Calculated properties

orthorhombic CrFeCoRu (Pmm2), 4/4 superlattice; DFT (r2SCAN) (remark: doubtful); density of states within about 0.4 eV of the Fermi level 0.844 states/eV per atom; spin polarisation near the Fermi level -41.82 %; largest spin moment on one atom 3.011 μB
monoclinic CaMgPN3 (Cm), 1/1 superlattice; SevenNet-0 (machine-learned potential); volume 12.7 Å³/atom
tetragonal Sc4Hf2TlIn (P4/mmm), 3/3 superlattice; hybrid DFT (HSE06); theoretical band gap 0.00 eV
orthorhombic CsAuHgSe2 (Cmme); hybrid DFT (HSE06); volume 33.2 Å³/atom
monoclinic SiGeS2Se2 (C2/m), 1/1 superlattice; DFT (LDA); electron effective mass 0.79 m_e
hexagonal VSn (P6/mmm); DFT (r2SCAN); density of states within about 0.4 eV of the Fermi level 0.699 states/eV per atom
tetragonal Hf2Fe2Ir2AlGa (P-4m2), 2/2 superlattice; hybrid DFT (HSE06); density 13.63 g/cm³; mean distance to the nearest neighbour 2.653 Å; lattice constant a 4.340 Å; lattice constant c 12.28 Å; mean distance from Ga to its 8 nearest neighbours 2.663 Å; mean distance from Al to its 8 nearest neighbours 2.653 Å
trigonal ordered Ta0.5Nb0.5S2 (P3m1), 4/4 superlattice; HSE06+D3(BJ); volume 17.7 Å³/atom
monoclinic Sc4Mn2Fe2Si3Ge (Pm), 4/4 superlattice; hybrid DFT (HSE06); magnetic moment 1.08 μB/atom
orthorhombic AgBi (Pmma); rSCAN (remark: doubtful); refractive index at 589 nm 2.028
orthorhombic SrCuO2 (Cmcm); MACE-MPA-0 (machine-learned potential); volume 14.7 Å³/atom
monoclinic Bi2VSbO8 (P2/c), 2/2 superlattice; SevenNet-l3i5 (machine-learned potential); volume 13.7 Å³/atom